DFT results

Mg2Pd5 [C2/c] / r2SCAN / 11 component of the elastic stiffness tensor in Voigt notation: 203 GPa / 12 component of the elastic stiffness tensor in Voigt notation: 97.1 GPa / 13 component of the elastic stiffness tensor in Voigt notation: 104 GPa / 22 component of the elastic stiffness tensor in Voigt notation: 204 GPa / 23 component of the elastic stiffness tensor in Voigt notation: 101 GPa / 33 component of the elastic stiffness tensor in Voigt notation: 199 GPa